compound & symmetry & functional & b-axis refractive index at 589 nm & refractive index at 589 nm for light polarized at 12° to a & index of refraction at 589 nm for light polarized 47° from the c-axis \\
\hline
monoclinic LaAuC$_2$O$_6$ & C2/c & r²SCAN shifted to the HSE06 gap & 1.78 & 1.81 & 1.88 \\